- ordered RuGe₀.₂₅Si₀.₇₅ (R3), +1.5% uniaxial strain along [0001]: DFT-PBE volume 14 Å^3/atom
- TiHfZrSr₃O₉ (Amm2), at 20 GPa: PET-OMAD-S (machine-learned potential) volume 12 Å^3/atom
- TaReAs₃ (Cm): SevenNet-l3i5 (machine-learned potential) volume 18 Å^3/atom
- Co₆Fe (R-3m): PET-OMat-S (machine-learned potential) volume 11 Å^3/atom